formula & system & functional & remark & mean Born effective charge of Na along a [e] & mean Born effective charge of Na along b [e] & mean Born effective charge of Na along c [e] & mean Born effective charge of Ti along a [e] & mean Born effective charge of Ti along b [e] & mean Born effective charge of Ti along c [e] \\
\hline
RP-phase Sr3Ti2O7 co-doped with 1 La and 1 Na at the Sr site per 2 f.u. & lowest arrangement found, stress-free, space group P1, the ideal Ruddlesden-Popper cell's axes a ≤ b & PBEsol on r2SCAN+rVV10 geometries & not checked against measurements & 1.13 & 1.12 & 1.35 & 6.75 & 6.78 & 5.29 \\